DFT results

compound, space group, system, method, energy relative to the unstrained cell [meV/atom], "mean in-plane stress, positive in tension [GPa]"
SrNiF6, "R-3m, No. 166", -3% biaxial strain in the (11-20) plane, PBEsol, 8.745, -4.215